Calculated properties

[DFT (r2SCAN)] amorphous InGaZnO4 of low density (4.75 g/cm³), In atom (with a share of the trapped electrons; neighbours O at 2.12, 2.18 and 2.30 Å; nearest metal Ga at 3.04 Å; 1.62 Å from the defect) at an O vacancy (charge 0; the missing O was bonded to 3 In and 1 Ga; nearest metals In at 1.6 Å, In at 2.2 Å, In at 2.5 Å, Ga at 2.6 Å and Zn at 3.4 Å) (remark: a learned potential made the glass): excess s-electron population in the atomic sphere over that of the same atom in the absence of the defect = 0.21